Calculated properties

[r2SCAN on r2SCAN+rVV10 geometries] hydroxylated bixbyite In2O3(111), with 3.4 bridging OH per nm², surface In atom (bonded to 5 O, and to N of the adsorbate; 1.7 Å below the adsorbate-free surface's top heavy atom; one of 3 alike) beside the adsorbed product of the step OH* + N2H4 → NHNH2* + H2O, coverage 0.56 per nm² (remark: the product may have lower forms): Bader charge of In (ground state) = 1.90 e, Bader charge of In (with the core hole, counting its charge) = 2.32 e, range of the initial-state In 3d5/2 shifts over the like atoms (highest less lowest) = 0.13 eV